Zn<sub>3</sub>IrNi<sub>2</sub>Zr<sub>3</sub> (P-62m), 193Ir Mössbauer spectrum by r²SCAN -> nuclear quadrupole splitting of Ir 3.66 mm/s, main component V<sub>zz</sub> of the EFG tensor at Ir 23.8 ×10²¹ V/m², quadrupole asymmetry parameter for iridium 0.00
Pd2PtGe2 (Cmc21) by r²SCAN -> main component V<sub>zz</sub> of the EFG tensor at Pt 8.09 ×10²¹ V/m², quadrupole asymmetry parameter for platinum 0.46
Al<sub>3</sub>Pt<sub>4</sub>La<sub>2</sub>Si (P-4m2) by r²SCAN -> ħω of the lowest plasmon 13.88 eV
Zr4CrZn3 (P4/mmm) by r²SCAN -> mean-field estimate of the ordering temperature 470 K, Curie-Weiss temperature θ<sub>CW</sub> 468 K